DFT results

| Crystal | Space group | System | Functional | Minimum eigenvalue of the electron effective mass tensor at the HSE06 level [mₑ] | me* (HSE06, heaviest direction) [mₑ] | Assured electron density-of-states effective mass (HSE06) [mₑ] | Electron Fermi-surface complexity factor calculated with the HSE06 hybrid functional | Assured Fermi surface complexity factor for electrons from HSE06 | Smallest HSE06 direct gap between the first and second conduction bands near the band edge [eV] |
|---|---|---|---|---|---|---|---|---|---|
| BaGeSiO5 | Pna2_1 | carriers: electrons | HSE | 0.48 | 0.49 | 0.48 | 1 | 1 | 0.70 |